Computed values

PBEsol run on RuIr2Co (I-4m2) finished: electronic density of states near the Fermi level (within about 0.4 eV) = 1.238 states/eV per atom
PBEsol run on B2 FeSi, Fe-site Mo (Mo_Fe), 1 in 16 finished: electronic density of states near the Fermi level (within about 0.4 eV) = 0.362 states/eV per atom